First-principles data

Within r2SCAN, the Al-Sc compound Al2Sc in Fd-3m, #227 (remark: not checked against measurements) is found to have a bulk ballistic G/A along [1-21] (T = 300 K) of 0.547 ×10¹⁵ S/m².
Within PBEsol on rescaled r2SCAN geometries, the Mo-Al compound Mo3Al in Pm-3n, #223 (remark: not checked against measurements) is found to have a bulk ballistic G/A along [1-10] (T = 300 K) of 0.485 ×10¹⁵ S/m².
PtAl2 (platinum dialuminide) in Fm-3m, #225 was studied in PBEsol on rescaled r2SCAN geometries (remark: not checked against measurements), where its bulk ballistic G/A along [100] (T = 300 K) equals 0.922 ×10¹⁵ S/m².
Within PBEsol on rescaled r2SCAN geometries, HfN (hafnium nitride) in Fm-3m, #225 (remark: not checked against measurements) is found to have a bulk ballistic G/A along [1-10] (T = 300 K) of 1.17 ×10¹⁵ S/m².
Within r2SCAN, AuAl2 (purple plague) in Fm-3m, #225 (remark: not checked against measurements) is found to have a bulk ballistic G/A along [100] (T = 300 K) of 0.734 ×10¹⁵ S/m².
Nb3Al (triniobium aluminide) in Pm-3n, #223 was studied in r2SCAN (remark: not checked against measurements), where its bulk ballistic G/A along [1-10] (T = 300 K) equals 1.00 ×10¹⁵ S/m².
Within PBEsol on rescaled r2SCAN geometries, HfSi2 (hafnium disilicide) in Cmcm, #63 (remark: not checked against measurements) is found to have a bulk ballistic G/A along [100] (T = 300 K) of 0.375 ×10¹⁵ S/m².
Within RPBE on rescaled r2SCAN geometries, the Cu-Al compound Cu2Al3 in P-3m1, #164 (remark: not checked against measurements) is found to have a bulk ballistic G/A along [2-1-10] (T = 300 K) of 0.608 ×10¹⁵ S/m².